formula, symmetry, case, method, remark, result
tetragonal Ti2ZrScSb2, I4mm, -, LAK, doubtful: it includes the strain energy of another functional's geometry, ΔH_f -0.63 eV/atom
SnInAsSe, P3m1, -, PET-OMAD-S+D3(BJ) (machine-learned potential), -, volume per atom 26.5 Å3/atom
rhombohedral Al2Sc5N7, R-3m, (0001)-plane biaxial strain: +0.5%, HISS, -, calculated lowest direct band-gap energy E_dir 3.138 eV
BaMgZn, P4/nmm, on the lattice of BaMgAu, v2-sregTM, "doubtful: the average over energy may be far from the value at the Fermi level itself, and can even change the other way", electronic DOS in a window of about ±0.2 eV centered on the Fermi energy 0.756 states/eV per atom